An ordered alloy with As substituting for 1 of 8 N atoms in AlN (aluminum nitride) (P6_3mc) (wurtzite structure, neutral Al8N7As cell of symmetry P3m1, in tension along [0001], other stresses relaxed) was studied in DFT-r2SCAN, where its stored elastic energy at 11.2% elongation equals 125.8 meV per atom and its stored elastic energy at 11.9% elongation equals 137.9 meV per atom.
Within DFT-r2SCAN, monoclinic HfO2 (hafnium dioxide) (P2_1/c) (baddeleyite structure, axes a < b < c, β = 100°, in tension along [100], other stresses relaxed) is found to have a stored elastic energy at 1% elongation of 0.9 meV per atom, a stored elastic energy at 2.5% elongation of 5.5 meV per atom, a stored elastic energy at 5% elongation of 22.5 meV per atom, a stored elastic energy at 7.5% elongation of 50.7 meV per atom, a stored elastic energy at 8.8% elongation of 68.7 meV per atom and a stored elastic energy at 10% elongation of 89.1 meV per atom.